DFT results

Task: estimate the MACE-MPA-0 (machine-learned potential) result for TiMnIrSn in F-43m, no. 216.
Answer: longitudinal acoustic velocity (polycrystalline average) 4.279 km/s, transverse wave speed cT in a polycrystalline solid 2.019 km/s and θD^el 270.6 K